First-principles data

PBE0-D3(BJ)/SMD//B3LYP-D4 with no outer waters and a literature proton hydration energy run on acid dissociation [WF6(OH)]⁻ ⇌ [WOF6]²⁻ + H⁺ in aqueous solution (remark: the same calculation in ωB97M-V/SMD missed its lab check; the method's mean absolute error on like measurements is 4.1 log units) finished: pK_a at 25 °C = -4.9